With r2SCAN+U+rVV10, we obtain for SrCu₂O₃ in Cmmm a magnetic moment per atom of 0.0 Bohr magnetons per atom. With r²SCAN, we obtain for Hf4Zr6Rh9AuSn2Bi8 in P-4 a magnetic moment per atom of 0.0 Bohr magnetons per atom. With r²SCAN, we obtain for K₂Ag in I4/mcm a magnetic moment per atom of 0.0 Bohr magnetons per atom. Calculations on Nb₄C₃Cl₂ in P-3m1 with vdW-DF3-opt2 yield a magnetic moment per atom of 0.0 Bohr magnetons per atom. Calculations on Zr2BeBN in R3m with r²SCAN yield a magnetic moment per atom of 0.0 Bohr magnetons per atom. Calculations on TiNb₂C₃ in Immm with r²SCAN yield a magnetic moment per atom of 0.0 Bohr magnetons per atom. Calculations on Mg7NiO8 in R-3m with r2SCAN+U (remark: the magnetic order is undecided) yield a magnetic moment per atom of 0.1 Bohr magnetons per atom. Calculations on SrBiFeTiO₆ in R3 with r2SCAN+U yield a magnetic moment per atom of 0.0 Bohr magnetons per atom. Calculations on Cu₆SnSb in P-6m2 with r²SCAN yield a magnetic moment per atom of 0.0 Bohr magnetons per atom. Calculations on K₂SnNb₃O₉ in Pmm2 with r²SCAN yield a magnetic moment per atom of 0.0 Bohr magnetons per atom. With HSE06+D3, we obtain for BHS in P63mc a magnetic moment per atom of 0.0 Bohr magnetons per atom. With r²SCAN, we obtain for GeSi2O6 in P43212 a magnetic moment per atom of 0.0 Bohr magnetons per atom.